Relaxed structures from a DFT study of Pt on Sb's site in BiSbTe3 (P2/m)

They can include metastable forms and reference structures, such as a clean host or a free molecule. Learned potentials proposed many of the starting structures, and made any amorphous part.

A periodic cell (Bi10PtSb9Te30, charge +1), relaxed in r2SCAN+rVV10 with forces of up to 0.14 eV/Å left:
50
Lattice="-7.5259 8.6777 0.0044 5.0161 4.3389 10.3884 2.5098 8.6777 -10.3928" pbc="T T T"
Sb 1.3 10.858 -8.475
Bi -2.529 13.018 -8.434
Te 0.114 13.025 -6.751
Te 0.078 8.705 -6.711
Te 3.705 10.85 -6.662
Te -3.872 15.221 -6.635
Te -1.178 6.522 -3.786
Te -1.233 15.169 -3.791
Te -5.072 13.039 -3.722
Te -0.889 10.867 -3.479
Te 2.276 8.947 -3.448
Te 2.276 12.732 -3.442
Sb -6.265 10.845 -2.065
Bi 5.052 12.982 -2.057
Sb 1.237 6.537 -1.98
Bi -2.508 8.659 -2.049
Bi -2.503 13.037 -2.012
Sb 1.237 15.149 -2.006
Bi -2.498 17.344 -2.046
Pt 1.242 10.846 -1.741
Te 0.12 8.872 -0.164
Te 3.524 10.839 -0.162
Te 0.114 12.813 -0.164
Te -0.004 4.324 -0.035
Te -3.752 6.504 -0.03
Te 3.771 6.522 0.018
Te -3.773 10.83 -0.018
Te 3.749 15.196 -0.029
Te -0.003 17.358 -0.014
Te 0.012 21.662 -0.015
Bi 2.488 4.344 1.993
Sb -1.248 6.472 2.015
Bi -5.005 8.715 2.005
Sb -1.233 10.85 1.986
Sb 6.333 10.911 2.01
Bi 2.513 13.028 2.007
Bi 2.494 8.672 2.055
Sb -1.246 15.23 2.082
Te -2.416 8.633 3.679
Te 5.123 8.649 3.709
Te -2.429 12.998 3.682
Te 1.186 6.46 3.772
Te 1.212 10.855 3.751
Te 1.257 15.2 3.757
Te 3.788 6.484 6.573
Te -3.715 10.827 6.605
Te -0.068 13.037 6.643
Te -0.085 8.651 6.653
Bi 2.525 8.662 8.302
Sb -1.252 10.807 8.356

A periodic cell (Bi10PtSb9Te30, charge -1), relaxed in r2SCAN+rVV10 with forces of up to 0.12 eV/Å left:
50
Lattice="-7.5259 8.6777 0.0044 5.0161 4.3389 10.3884 2.5098 8.6777 -10.3928" pbc="T T T"
Sb 1.291 10.844 -8.449
Bi -2.559 13.105 -8.292
Te 0.108 8.673 -6.686
Te 0.161 13.057 -6.721
Te 3.713 10.851 -6.621
Te -3.749 15.251 -6.52
Te -1.349 10.831 -3.89
Te -1.159 6.519 -3.755
Te -1.214 15.194 -3.761
Te -5.115 13.088 -3.705
Te 2.254 8.997 -3.38
Te 2.242 12.7 -3.37
Bi -2.492 8.712 -2.142
Bi -2.493 12.919 -2.111
Sb -6.291 10.857 -2.029
Bi 4.991 12.997 -1.993
Sb 1.203 15.1 -1.966
Bi -2.518 17.333 -1.995
Sb 1.274 6.583 -1.921
Pt 1.269 10.85 -1.713
Te 0.138 8.935 -0.201
Te 0.149 12.775 -0.212
Te 0.005 4.318 0.001
Te -3.754 6.512 0.01
Te -7.511 8.679 0.018
Te -3.751 10.84 -0.017
Te -3.734 15.171 0.039
Te 3.76 15.204 0.008
Te 3.822 10.863 0.096
Te 0.006 17.336 0.051
Sb 6.202 10.884 1.886
Bi 2.522 4.329 2.014
Sb -1.245 6.485 2.009
Bi 2.498 8.639 2.023
Sb -1.216 10.849 1.983
Bi -5.052 8.666 2.073
Bi 2.523 13.054 2.06
Sb -1.19 15.239 2.111
Te 5.126 8.644 3.695
Te -2.376 8.663 3.669
Te -2.409 12.988 3.698
Te 1.206 6.464 3.78
Te 1.237 10.849 3.751
Te 1.254 15.209 3.869
Te 3.76 6.485 6.621
Te -0.075 8.674 6.693
Te -3.75 10.817 6.659
Te -0.139 12.991 6.684
Bi 2.515 8.682 8.364
Sb -1.268 10.791 8.38

A periodic cell (Bi10PtSb9Te30, atomic moments summing to 0.7 μB), relaxed in r2SCAN+rVV10 with forces of up to 0.13 eV/Å left:
50
Lattice="-7.5259 8.6777 0.0044 5.0161 4.3389 10.3884 2.5098 8.6777 -10.3928" pbc="T T T"
Sb 1.285 10.858 -8.45
Bi -2.546 13.069 -8.355
Te 0.092 8.685 -6.702
Te 0.13 13.046 -6.721
Te 3.706 10.851 -6.632
Te -3.856 15.23 -6.606
Te -1.17 6.524 -3.755
Te -1.241 15.178 -3.768
Te -5.086 13.05 -3.708
Te -1.031 10.854 -3.57
Te 2.277 8.957 -3.419
Te 2.271 12.733 -3.415
Bi -2.514 8.677 -2.057
Sb -6.269 10.86 -2.044
Bi -2.505 12.996 -2.023
Bi 5.02 12.992 -2.014
Sb 1.22 15.125 -1.993
Bi -2.504 17.345 -2.005
Sb 1.254 6.56 -1.942
Pt 1.214 10.846 -1.765
Te 0.128 8.888 -0.165
Te 0.133 12.795 -0.183
Te 0.003 4.329 -0.003
Te -3.749 6.506 0.003
Te -3.766 10.835 0.002
Te 3.649 10.845 -0.043
Te 3.752 15.199 -0.007
Te 0.01 17.347 0.017
Te 0 21.674 0.013
Te -3.733 15.193 0.058
Sb 6.227 10.893 1.912
Bi 2.499 4.34 2.017
Sb -1.247 6.487 2.02
Bi -5.04 8.688 2.049
Sb -1.226 10.85 2.002
Bi 2.522 13.032 2.033
Bi 2.499 8.659 2.054
Sb -1.214 15.227 2.135
Te -2.401 8.649 3.689
Te 5.126 8.646 3.719
Te -2.413 12.992 3.712
Te 1.19 6.464 3.79
Te 1.224 10.853 3.768
Te 1.287 15.207 3.821
Te 3.78 6.488 6.607
Te -3.724 10.828 6.643
Te -0.08 8.664 6.677
Te -0.091 13.029 6.67
Bi 2.516 8.67 8.345
Sb -1.26 10.798 8.381

A periodic cell (Bi10PtSb9Te30, charge -1), relaxed in r2SCAN+rVV10 with forces of up to 0.13 eV/Å left:
50
Lattice="-7.5259 8.6777 0.0044 5.0161 4.3389 10.3884 2.5098 8.6777 -10.3928" pbc="T T T"
Sb 1.291 10.848 -8.47
Bi -2.565 13.094 -8.311
Te 0.108 8.673 -6.708
Te 0.155 13.057 -6.744
Te 3.72 10.855 -6.641
Te -3.769 15.249 -6.555
Te -1.297 10.832 -3.85
Te -1.158 6.517 -3.773
Te -1.216 15.196 -3.776
Te -5.108 13.079 -3.73
Te 2.258 8.986 -3.412
Te 2.246 12.705 -3.417
Bi -2.502 8.7 -2.144
Bi -2.497 12.931 -2.116
Sb 1.281 6.578 -1.955
Sb -6.292 10.855 -2.047
Bi 4.985 12.992 -2.011
Sb 1.205 15.094 -1.993
Bi -2.52 17.337 -2.011
Pt 1.206 10.851 -1.797
Te 0.146 8.93 -0.228
Te 0.152 12.772 -0.237
Te 0.012 4.317 -0.024
Te -3.749 6.507 -0.005
Te -7.507 8.679 0.001
Te -3.75 10.839 -0.035
Te -3.72 15.174 0.026
Te 3.762 15.201 -0.012
Te 0.011 17.331 0.024
Te 3.814 10.859 0.064
Sb 6.198 10.879 1.865
Bi 2.523 4.333 1.998
Sb -1.245 6.486 1.984
Bi 2.496 8.64 1.997
Sb -1.215 10.845 1.957
Bi 2.525 13.05 2.039
Bi -5.051 8.667 2.051
Sb -1.183 15.234 2.103
Te -2.374 8.66 3.648
Te 5.132 8.638 3.675
Te 1.236 10.846 3.728
Te -2.402 12.986 3.682
Te 1.212 6.469 3.759
Te 1.286 15.203 3.864
Te 3.766 6.484 6.605
Te -3.745 10.82 6.639
Te -0.076 8.674 6.669
Te -0.129 12.997 6.662
Bi 2.516 8.677 8.342
Sb -1.269 10.789 8.357

A periodic cell (Bi20PtSb19Te60, charge +1), relaxed in r2SCAN+rVV10:
100
Lattice="10.0357 4.3389 -10.3972 -2.5098 13.0166 10.3928 12.5419 4.3389 10.384" pbc="T T T"
Te 7.598 4.339 -6.729
Te 11.216 6.518 -6.653
Te 13.86 6.525 -3.769
Te 6.633 6.513 -3.472
Te 9.819 4.627 -3.427
Te 9.819 8.41 -3.408
Bi 5.021 4.341 -2.019
Sb 16.297 6.513 -2.027
Bi 12.566 8.684 -2.028
Sb 8.76 10.838 -1.99
Pt 8.76 6.511 -1.742
Te 7.642 4.541 -0.172
Te 11.026 6.521 -0.18
Te 7.649 8.478 -0.172
Te 3.776 2.175 -0.017
Te 3.76 6.514 -0.001
Te 15.047 8.681 -0.015
Te 11.295 10.866 0.013
Te 7.524 13.017 -0.005
Sb 6.297 15.218 1.941
Sb 13.834 15.182 1.94
Bi 2.484 4.341 2.012
Bi 10.03 4.341 2.032
Sb 6.282 6.515 1.989
Sb 13.85 6.517 2.046
Bi 2.475 8.669 2.031
Bi 10.029 8.694 2.034
Bi 17.575 8.708 1.976
Sb 6.271 10.886 2.045
Sb 13.821 10.868 1.975
Sb 21.34 10.867 1.977
Bi 10.03 13.043 2.015
Bi 17.561 13.029 2.015
Bi 10.002 17.373 2
Te 5.088 4.348 3.671
Te 16.227 6.512 3.713
Te 5.087 8.68 3.677
Te 12.616 8.693 3.683
Te 16.273 10.853 3.738
Te 5.079 13.002 3.658
Te 12.621 13.05 3.671
Te 20.143 13.022 3.678
Te 8.691 15.236 3.747
Te 16.242 15.2 3.732
Te 12.622 17.401 3.656
Te 1.165 6.485 3.764
Te 8.712 6.521 3.75
Te 8.717 10.873 3.755
Te 3.807 6.506 6.611
Te 11.359 6.515 6.611
Te 3.828 10.841 6.613
Te 11.362 10.862 6.61
Te 3.833 15.201 6.624
Te 11.336 15.203 6.596
Te 18.892 15.175 6.622
Te 7.456 4.342 6.679
Te -0.061 8.646 6.681
Te 7.456 8.682 6.68
Te 14.991 8.695 6.666
Te 7.465 13.049 6.671
Te 14.996 13.001 6.663
Te 14.988 17.356 6.675
Bi 10.044 4.348 8.33
Bi 2.514 8.684 8.344
Bi 10.049 8.697 8.326
Bi 2.522 13.024 8.334
Bi 10.037 13.031 8.335
Bi 10.045 17.373 8.348
Bi 17.577 17.36 8.33
Sb 6.254 6.509 8.369
Sb 13.795 6.525 8.357
Sb -1.259 10.838 8.381
Sb 6.263 10.87 8.366
Sb 13.79 10.858 8.373
Bi 17.569 13.026 8.351
Sb 6.255 15.217 8.397
Sb 13.781 15.187 8.363
Te 8.778 6.519 10.366
Te 5.024 8.694 10.383
Te 12.544 8.681 10.367
Te 1.259 10.86 10.38
Te 8.782 10.859 10.365
Te 5.018 13.036 10.372
Te 12.542 13.022 10.373
Te 8.78 15.2 10.376
Te 16.3 15.176 10.379
Te 12.531 17.361 10.367
Te 16.304 19.524 10.356
Bi 15.023 17.331 12.347
Sb 11.294 10.843 12.37
Bi 7.521 13.017 12.396
Sb 3.761 15.163 12.422
Sb 11.296 15.175 12.361
Te 10.1 13.021 14.063
Te 6.206 15.193 14.137
Te 13.722 15.199 14.125
Te 10.103 17.361 14.074
Te 8.851 15.181 17.008
Te 12.473 17.351 17.067
Te 10.034 17.355 20.761

A periodic cell (Bi20PtSb19Te60, atomic moments summing to 0.7 μB), relaxed in r2SCAN+rVV10:
100
Lattice="10.0357 4.3389 -10.3972 -2.5098 13.0166 10.3928 12.5419 4.3389 10.384" pbc="T T T"
Te 7.619 4.348 -6.697
Te 11.229 6.525 -6.639
Te 13.866 6.527 -3.743
Te 6.489 6.519 -3.595
Te 9.826 4.643 -3.399
Te 9.828 8.398 -3.389
Bi 5.033 4.377 -2.054
Sb 16.304 6.515 -1.996
Bi 12.558 8.678 -1.997
Sb 8.769 10.813 -1.97
Pt 8.752 6.519 -1.765
Te 7.666 4.572 -0.187
Te 7.67 8.454 -0.19
Te 3.783 2.184 -0.005
Te 3.769 6.516 0.009
Te 11.202 6.525 -0.022
Te 15.065 8.692 0.01
Te 11.3 10.87 0.023
Te 7.536 13.024 0.014
Sb 13.743 6.52 1.937
Bi 2.495 4.345 2.02
Bi 10.034 4.352 2.038
Sb 6.297 6.521 1.982
Bi 2.49 8.683 2.038
Bi 10.031 8.698 2.039
Sb 13.83 10.864 2.005
Sb 21.34 10.857 1.997
Bi 10.04 13.049 2.041
Bi 17.565 13.017 2.034
Sb 6.317 15.221 1.967
Sb 13.844 15.192 1.954
Bi 10.021 17.391 2.003
Bi 17.554 8.666 2.051
Sb 6.28 10.893 2.062
Te 5.102 4.357 3.673
Te 16.246 6.51 3.747
Te 5.1 8.683 3.687
Te 12.614 8.693 3.682
Te 5.105 13.003 3.678
Te 20.149 13.023 3.697
Te 12.629 13.059 3.69
Te 16.25 15.201 3.748
Te 12.638 17.418 3.662
Te 1.18 6.494 3.774
Te 8.716 6.526 3.761
Te 8.725 10.879 3.774
Te 16.27 10.858 3.777
Te 8.72 15.244 3.76
Te 3.808 6.499 6.638
Te 11.363 6.513 6.629
Te 3.839 10.85 6.632
Te 11.363 10.861 6.631
Te 3.849 15.207 6.628
Te 11.344 15.222 6.63
Te 18.898 15.178 6.636
Te 7.461 4.344 6.704
Te -0.053 8.646 6.694
Te 7.461 8.687 6.702
Te 14.985 8.69 6.673
Te 14.984 13.021 6.686
Te 7.481 13.056 6.686
Te 14.997 17.362 6.707
Bi 2.53 13.039 8.349
Bi 10.045 13.038 8.349
Bi 17.576 13.01 8.341
Bi 10.05 4.346 8.356
Sb 6.258 6.514 8.394
Sb 13.804 6.528 8.367
Bi 2.519 8.686 8.358
Bi 10.046 8.684 8.359
Sb -1.253 10.83 8.392
Sb 6.273 10.882 8.383
Sb 13.784 10.861 8.387
Sb 6.259 15.244 8.406
Sb 13.794 15.191 8.4
Bi 10.04 17.387 8.379
Bi 17.585 17.353 8.364
Te 8.784 6.517 10.383
Te 5.031 8.701 10.396
Te 12.551 8.687 10.382
Te 1.267 10.864 10.392
Te 8.789 10.861 10.385
Te -2.501 13.018 10.394
Te 5.028 13.04 10.392
Te 12.551 13.026 10.391
Te 8.793 15.202 10.401
Te 16.314 15.183 10.398
Te 12.547 17.369 10.4
Te 16.316 19.531 10.386
Sb 11.306 10.845 12.393
Bi 7.527 13.022 12.415
Sb 3.778 15.177 12.417
Sb 11.301 15.191 12.391
Bi 15.015 17.365 12.405
Te 10.107 13.026 14.085
Te 10.107 17.378 14.077
Te 6.212 15.2 14.15
Te 13.734 15.199 14.153
Te 8.856 15.181 17.03
Te 12.484 17.355 17.08

A periodic cell (Bi20PtSb19Te60, charge -1), relaxed in r2SCAN+rVV10:
100
Lattice="10.0357 4.3389 -10.3972 -2.5098 13.0166 10.3928 12.5419 4.3389 10.384" pbc="T T T"
Te 7.659 4.33 -6.682
Te 11.234 6.52 -6.666
Te 6.13 6.536 -3.999
Te 13.871 6.536 -3.735
Te 9.817 4.684 -3.37
Te 9.826 8.354 -3.355
Bi 5.065 4.463 -2.184
Sb 16.305 6.508 -1.969
Bi 12.557 8.675 -1.997
Sb 8.788 10.786 -1.957
Pt 8.866 6.513 -1.689
Te 7.692 4.6 -0.231
Te 7.682 8.414 -0.243
Te 3.8 2.2 -0.035
Te 3.781 6.511 -0.025
Te 15.088 8.685 0.023
Te 18.808 10.836 -0.02
Te 11.266 10.865 -0.016
Te 7.54 13.02 -0.004
Te 7.534 17.344 -0.003
Te 11.389 6.516 0.107
Sb 6.297 6.512 1.936
Sb 13.741 6.508 1.92
Sb 6.337 15.208 1.95
Sb 13.848 15.175 1.917
Bi 2.502 4.348 1.977
Bi 10.029 4.344 2.022
Bi 2.492 8.683 1.997
Bi 10.021 8.688 2.007
Sb 13.836 10.833 1.997
Sb 21.341 10.835 1.996
Sb 6.277 10.884 2.032
Bi 10.046 13.047 2.021
Bi 17.552 12.991 2.028
Bi 10.04 17.414 1.962
Bi 17.552 8.611 2.122
Te 5.098 4.343 3.641
Te 5.091 8.658 3.65
Te 12.634 17.398 3.634
Te 1.187 6.48 3.738
Te 8.703 6.511 3.732
Te 12.595 8.677 3.656
Te 8.721 10.863 3.736
Te 5.129 12.961 3.655
Te 12.626 13.039 3.655
Te 20.138 12.998 3.689
Te 8.728 15.233 3.725
Te 16.241 15.175 3.727
Te 16.208 10.837 3.774
Te 16.402 6.475 3.861
Te 3.802 6.496 6.642
Te 11.359 6.516 6.636
Te 3.839 10.857 6.628
Te 11.345 10.867 6.647
Te 3.889 15.224 6.606
Te 11.335 15.234 6.646
Te 18.896 15.193 6.614
Te 7.462 4.348 6.718
Te -0.052 8.655 6.685
Te 7.456 8.688 6.708
Te 14.951 8.688 6.678
Te 7.479 13.069 6.672
Te 14.936 13.064 6.697
Te 14.989 17.371 6.727
Bi 17.591 12.958 8.216
Bi 2.51 8.686 8.348
Bi 10.023 13.036 8.339
Bi 2.539 13.059 8.337
Bi 10.044 4.336 8.363
Sb 6.252 6.497 8.403
Sb 13.812 6.533 8.359
Bi 10.022 8.656 8.374
Sb -1.255 10.827 8.371
Sb 6.267 10.883 8.375
Sb 13.757 10.871 8.395
Sb 13.785 15.204 8.427
Sb 6.252 15.269 8.4
Bi 17.584 17.331 8.37
Bi 10.033 17.389 8.381
Te 5.024 8.694 10.379
Te 12.543 8.68 10.37
Te 8.777 10.845 10.385
Te 1.272 10.87 10.366
Te 5.029 13.036 10.381
Te 12.532 13.016 10.385
Te 8.799 15.2 10.407
Te 16.309 15.169 10.37
Te 12.55 17.374 10.421
Te 16.311 19.527 10.391
Sb 11.304 10.83 12.382
Bi 7.524 13.011 12.399
Sb 3.776 15.167 12.406
Sb 11.289 15.191 12.39
Bi 15.023 17.366 12.433
Te 10.099 12.998 14.07
Te 6.206 15.178 14.133
Te 13.737 15.166 14.142
Te 10.098 17.353 14.07
Te 8.851 15.184 17.033
Te 12.499 17.373 17.07

A periodic cell (Bi10PtSb9Te30, charge -1), relaxed in r2SCAN+rVV10 with forces of up to 0.14 eV/Å left:
50
Lattice="-7.5259 8.6777 0.0044 5.0161 4.3389 10.3884 2.5098 8.6777 -10.3928" pbc="T T T"
Sb 1.225 10.922 -8.386
Bi -2.487 13.043 -8.367
Te 0.056 8.639 -6.738
Te 0.043 12.931 -6.681
Te 3.693 10.858 -6.633
Te -3.88 15.231 -6.637
Te -1.199 6.502 -3.782
Te -1.232 15.165 -3.83
Te -5.075 13.049 -3.71
Te 2.41 12.98 -3.643
Te -0.877 10.801 -3.484
Te 2.275 8.949 -3.443
Bi 5.005 13.026 -2.103
Sb 1.274 15.158 -2.111
Sb 1.256 6.55 -1.976
Bi -2.487 8.668 -2.031
Sb -6.268 10.877 -2.02
Bi -2.441 13 -2.047
Bi -2.486 17.348 -2.028
Pt 1.29 10.875 -1.849
Te 3.531 10.83 -0.205
Te 0.155 12.764 -0.243
Te -0.023 4.319 -0.005
Te -3.78 6.482 0.011
Te 0.015 8.688 -0.007
Te -3.765 10.84 -0.015
Te -3.764 15.167 -0.009
Te 3.737 15.192 -0.02
Te -0.006 17.358 -0.014
Sb -1.173 6.644 1.864
Sb -1.21 10.859 1.935
Sb 6.289 10.878 1.911
Bi 2.473 4.35 2.014
Bi -5.043 8.703 2.017
Bi 2.497 8.654 2.016
Bi 2.515 12.997 1.981
Sb -1.205 15.197 2.032
Te 5.138 8.613 3.635
Te -2.412 8.673 3.642
Te 1.184 6.495 3.742
Te 1.214 10.827 3.74
Te -2.417 12.992 3.662
Te 1.215 15.15 3.734
Te 3.81 6.508 6.582
Te -3.727 10.837 6.616
Te -0.09 8.689 6.666
Te -0.074 13.047 6.696
Bi 2.515 8.669 8.318
Sb -1.286 10.86 8.428
Te -2.517 12.999 10.366

A periodic cell (Bi10PtSb9Te30, charge -1), relaxed in r2SCAN+rVV10:
50
Lattice="-7.5259 8.6777 0.0044 5.0161 4.3389 10.3884 2.5098 8.6777 -10.3928" pbc="T T T"
Bi -2.517 13.021 -8.365
Sb 1.218 10.919 -8.307
Te 0.017 12.999 -6.669
Te 0.019 8.68 -6.625
Te 3.67 10.891 -6.564
Te -3.873 15.238 -6.568
Te -1.203 15.171 -3.769
Te -1.235 6.501 -3.734
Te -5.067 12.981 -3.671
Te 2.288 8.631 -3.552
Te -0.891 10.815 -3.644
Te 2.319 13.117 -3.567
Pt 1.48 10.859 -2.436
Bi -2.396 12.969 -2.072
Bi 4.998 13.035 -2.063
Sb 1.249 6.414 -1.98
Bi -2.404 8.702 -2
Sb 1.235 15.261 -1.954
Bi -2.539 17.328 -2.021
Sb -6.303 10.797 -1.949
Te 3.329 10.864 -0.494
Te -3.814 6.531 0.031
Te -3.793 10.849 0.024
Te 7.473 13.029 0.012
Te -3.774 15.14 -0.007
Te 3.721 15.204 0.049
Te -0.067 4.29 0.08
Te -0.037 8.625 0.057
Te -0.023 13.012 0.058
Te -0.087 17.417 0.061
Sb -1.214 6.619 1.929
Sb -1.204 15.077 1.908
Bi 2.486 4.35 2.047
Bi -5.066 8.74 2.028
Bi 2.566 8.718 2.004
Sb -1.244 10.833 1.973
Bi 2.477 13.002 2.021
Sb 6.291 10.858 2.166
Te 1.23 6.58 3.726
Te -2.462 8.682 3.693
Te 5.098 8.675 3.731
Te -2.429 12.98 3.689
Te 1.191 15.124 3.725
Te 1.176 10.818 3.757
Te 3.794 6.546 6.615
Te -3.775 10.854 6.643
Te -0.127 8.712 6.737
Te -0.084 13.035 6.751
Bi 2.506 8.679 8.371
Sb -1.318 10.883 8.473

A periodic cell (Bi10PtSb9Te30, charge +1), relaxed in HSE06:
50
Lattice="-7.5259 8.6777 0.0044 5.0161 4.3389 10.3884 2.5098 8.6777 -10.3928" pbc="T T T"
Sb 1.302 10.868 -8.481
Bi -2.531 13.014 -8.46
Te 0.08 8.698 -6.757
Te 0.119 13.052 -6.807
Te 3.704 10.855 -6.708
Te -3.878 15.209 -6.694
Te -1.172 6.513 -3.742
Te -5.081 13.03 -3.693
Te -1.225 15.168 -3.742
Te 2.269 8.956 -3.39
Te -0.875 10.861 -3.407
Te 2.269 12.723 -3.379
Sb -6.263 10.844 -2.06
Sb 1.243 6.536 -1.976
Bi -2.512 8.654 -2.043
Bi -2.501 13.033 -2.005
Bi 5.05 12.981 -2.044
Sb 1.237 15.141 -1.995
Bi -2.501 17.337 -2.03
Pt 1.246 10.843 -1.716
Te 0.136 8.884 -0.182
Te 3.5 10.837 -0.174
Te 0.124 12.79 -0.176
Te -0.003 4.325 -0.028
Te -3.754 6.503 -0.033
Te 3.77 6.519 0.014
Te -3.772 10.83 -0.017
Te 3.746 15.195 -0.022
Te 0.003 17.36 -0.016
Te -0.003 21.665 -0.004
Bi 2.492 4.352 1.98
Sb -1.245 6.486 2.013
Bi -5.003 8.717 1.989
Bi 2.501 8.676 2.036
Sb -1.234 10.855 1.985
Sb 6.335 10.915 2.001
Bi 2.514 13.031 2.002
Sb -1.253 15.231 2.068
Te -2.414 8.64 3.649
Te -2.415 13.004 3.65
Te 1.188 6.48 3.719
Te 5.128 8.634 3.674
Te 1.204 10.85 3.712
Te 1.227 15.203 3.7
Te 3.795 6.484 6.613
Te -0.085 8.651 6.687
Te -3.715 10.828 6.658
Te -0.075 13.037 6.671
Bi 2.527 8.659 8.318
Sb -1.248 10.798 8.366

A periodic cell (Bi10PtSb9Te30, net moment 1 μB), relaxed in HSE06:
50
Lattice="-7.5259 8.6777 0.0044 5.0161 4.3389 10.3884 2.5098 8.6777 -10.3928" pbc="T T T"
Te 2.503 8.658 -10.363
Sb 1.287 10.865 -8.457
Bi -2.553 13.068 -8.377
Te 0.135 13.068 -6.776
Te 0.087 8.68 -6.744
Te 3.705 10.854 -6.678
Te -3.852 15.215 -6.659
Te -1.164 6.523 -3.712
Te -5.096 13.042 -3.681
Te -1.225 15.175 -3.721
Te -1.039 10.849 -3.527
Te 2.275 8.957 -3.361
Te 2.264 12.724 -3.36
Bi -2.515 8.679 -2.054
Sb -6.269 10.859 -2.041
Bi -2.505 12.986 -2.021
Bi 5.015 12.991 -1.991
Sb 1.22 15.108 -1.978
Bi -2.51 17.337 -1.99
Sb 1.254 6.562 -1.941
Pt 1.225 10.842 -1.745
Te 0.148 8.906 -0.185
Te 0.151 12.766 -0.203
Te 0.002 4.326 0.003
Te -3.754 6.503 0.005
Te 3.778 6.514 0.048
Te -3.765 10.839 0
Te 3.682 10.847 -0.017
Te 3.756 15.198 -0.003
Te 0.01 17.355 0.022
Sb 6.233 10.897 1.907
Bi 2.498 4.345 2.002
Sb -1.244 6.498 2.017
Bi -5.038 8.686 2.04
Bi 2.505 8.666 2.035
Sb -1.227 10.851 1.999
Bi 2.522 13.035 2.026
Sb -1.229 15.233 2.115
Te 1.196 6.484 3.733
Te 5.127 8.635 3.688
Te -2.397 8.656 3.659
Te 1.213 10.854 3.725
Te -2.408 12.996 3.675
Te 1.244 15.206 3.765
Te 3.785 6.487 6.655
Te -0.079 8.668 6.716
Te -3.725 10.827 6.696
Te -0.099 13.031 6.698
Bi 2.516 8.67 8.36
Sb -1.258 10.792 8.387

A periodic cell (Bi10PtSb9Te30, charge -1), relaxed in HSE06:
50
Lattice="-7.5259 8.6777 0.0044 5.0161 4.3389 10.3884 2.5098 8.6777 -10.3928" pbc="T T T"
Te -5.003 17.358 -10.349
Sb 1.292 10.853 -8.459
Bi -2.556 13.117 -8.32
Te 0.16 13.074 -6.767
Te 0.094 8.679 -6.717
Te 3.714 10.854 -6.67
Te -3.695 15.233 -6.545
Te -1.426 10.825 -3.907
Te -1.155 6.527 -3.72
Te -5.122 13.08 -3.676
Te -1.203 15.179 -3.72
Te -1.235 19.501 -3.685
Te 2.268 8.986 -3.32
Te 2.252 12.699 -3.319
Bi -2.498 8.727 -2.152
Bi -2.506 12.892 -2.116
Sb -6.289 10.858 -2.022
Bi 4.99 13.002 -1.967
Sb 1.204 15.079 -1.952
Bi -2.509 17.32 -1.985
Sb 1.274 6.584 -1.921
Pt 1.276 10.845 -1.701
Te 0.151 8.95 -0.209
Te 0.17 12.75 -0.226
Te 0 4.312 0.004
Te -3.762 6.507 0.013
Te 3.766 6.5 0.034
Te -3.751 10.843 -0.016
Te 3.771 15.2 0.01
Te 3.876 10.861 0.131
Te 0.012 17.342 0.062
Sb 6.21 10.886 1.898
Bi 2.527 4.33 1.996
Sb -1.247 6.492 2.012
Bi 2.499 8.641 2.005
Sb -1.221 10.847 1.985
Bi -5.046 8.66 2.073
Bi 2.521 13.055 2.053
Sb -1.21 15.245 2.092
Te -2.36 8.666 3.643
Te 1.21 6.483 3.72
Te 5.121 8.631 3.67
Te 1.22 10.85 3.712
Te -2.407 12.986 3.667
Te 1.2 15.213 3.799
Te 3.769 6.489 6.674
Te -0.072 8.689 6.724
Te -0.153 12.993 6.712
Bi 2.508 8.688 8.379
Sb -1.261 10.788 8.377

A periodic cell (Bi10PtSb9Te30, charge +1), relaxed in DD-RSH-CAM:
50
Lattice="-7.5259 8.6777 0.0044 5.0161 4.3389 10.3884 2.5098 8.6777 -10.3928" pbc="T T T"
Sb 1.298 10.865 -8.472
Bi -2.527 13.017 -8.44
Te 0.118 13.042 -6.779
Te 0.078 8.698 -6.733
Te 3.705 10.855 -6.677
Te -3.874 15.208 -6.66
Te -1.175 6.516 -3.775
Te -1.23 15.169 -3.775
Te -5.079 13.036 -3.719
Te 2.264 8.957 -3.416
Te -0.871 10.864 -3.436
Te 2.266 12.721 -3.404
Bi -2.51 8.657 -2.056
Sb -6.265 10.846 -2.066
Bi 5.045 12.982 -2.056
Sb 1.243 6.539 -1.982
Bi -2.501 13.034 -2.016
Sb 1.236 15.143 -2.005
Bi -2.504 17.339 -2.043
Pt 1.245 10.845 -1.728
Te 0.13 8.88 -0.179
Te 3.508 10.837 -0.171
Te 0.121 12.799 -0.172
Te -0.004 4.327 -0.031
Te -3.75 6.505 -0.034
Te 3.773 6.52 0.016
Te -3.771 10.83 -0.018
Te 3.746 15.195 -0.025
Te -0.001 17.356 -0.016
Te 0 21.662 -0.007
Bi 2.494 4.351 1.994
Sb -1.241 6.485 2.016
Bi -5.003 8.715 2.005
Bi 2.504 8.676 2.05
Sb -1.232 10.851 1.988
Sb 6.327 10.908 2.006
Bi 2.513 13.028 2.008
Sb -1.251 15.227 2.077
Te -2.41 8.636 3.674
Te 5.128 8.639 3.704
Te 1.21 10.85 3.743
Te -2.416 12.998 3.677
Te 1.236 15.202 3.732
Te 1.194 6.476 3.751
Te 3.791 6.484 6.58
Te -3.718 10.829 6.628
Te -0.078 13.04 6.645
Te -0.087 8.655 6.659
Bi 2.524 8.659 8.304
Sb -1.251 10.802 8.36
